Mo8Zn7LiO32 [C2]; DFT (r2SCAN); enthalpy of formation -1.97 eV per atom
Mg17ScGe9 [I-4m2]; DFT (r2SCAN); enthalpy of formation -0.36 eV per atom
Al5NiEr6O18 [P-1]; DFT (r2SCAN); enthalpy of formation -3.49 eV per atom
GaTm5Te4 [C2/m]; DFT (r2SCAN); enthalpy of formation -1.35 eV per atom
Ge4TeSe3 [P6_3mc]; r²SCAN+rVV10; enthalpy of formation -0.19 eV per atom
W3Mo2O15 [R3c]; r²SCAN+U+rVV10; enthalpy of formation -2.05 eV per atom
W2Ti3C4N [Pmma]; DFT (r2SCAN); enthalpy of formation -0.88 eV per atom
Na2Hf9N12 [C2/m]; DFT (r2SCAN); enthalpy of formation -1.71 eV per atom
TiCr2O5 [C2/c]; r²SCAN+U; enthalpy of formation -2.67 eV per atom
Ru3TaC [Pm-3m]; DFT (PBEsol); enthalpy of formation -0.10 eV per atom
AlGaLi2O4 [R-3m]; hybrid DFT (HSE06); enthalpy of formation -2.44 eV per atom
CaLi2O2 [P6_3/mmc]; r²SCAN+rVV10; enthalpy of formation -2.33 eV per atom
SnCeGe [Cmcm]; DFT (PBEsol); enthalpy of formation -0.60 eV per atom
CuZrH [P4/nmm]; DFT (r2SCAN); enthalpy of formation -0.36 eV per atom
BaCuH [P63/mmc]; DFT (r2SCAN); enthalpy of formation -0.23 eV per atom
Rh3PbO6 [Cmcm]; DFT (r2SCAN); enthalpy of formation -0.95 eV per atom
Mg23OsMo8O48 [P1]; hybrid DFT (HSE06); enthalpy of formation -2.37 eV per atom
Ti11CuO24 [C222]; r²SCAN+U; enthalpy of formation -3.02 eV per atom
Sn4InTe2 [R-3m], NSP calculation; DFT (r2SCAN); enthalpy of formation -0.18 eV per atom
Al13Ta2Hf2NaSi [P4/nmm]; DFT (PBEsol); enthalpy of formation -0.31 eV per atom
Ni2Cu14Te15 [Pm]; DFT (PBEsol); enthalpy of formation 0.01 eV per atom
Mo5FeY18O36 [P-3]; r²SCAN+U; enthalpy of formation -3.46 eV per atom
Bi6Au11ReSb12Te6 [P-3]; DFT (r2SCAN); enthalpy of formation -0.02 eV per atom
Ni21Cd5In9Sb7 [P-6]; DFT (r2SCAN); enthalpy of formation -0.18 eV per atom
AgAc6S5 [P4/mmm]; r²SCAN+rVV10; enthalpy of formation -1.95 eV per atom
Sn2Fe5B [I4/mcm]; DFT (r2SCAN); enthalpy of formation 0.18 eV per atom
BiHf15Ti7IrO48 [Cmm2]; r²SCANh; enthalpy of formation -3.40 eV per atom
SnAs2O7 [P2_12_12_1]; DFT (r2SCAN); enthalpy of formation -1.38 eV per atom
V4AlLiO8 [I-4]; r²SCAN+U; enthalpy of formation -2.66 eV per atom
calcium metaniobate [P2_1/c]; DFT (r2SCAN); enthalpy of formation -3.12 eV per atom; vs expt.: CaNb2O6 (Pbcn): formation enthalpy = -2675.2 kJ/mol (298 K)
TaTiBa2O6 [Fm-3m]; DFT (r2SCAN); enthalpy of formation -3.33 eV per atom
AlHg2LiO4 [P2/c]; DFT (PBEsol); enthalpy of formation -1.48 eV per atom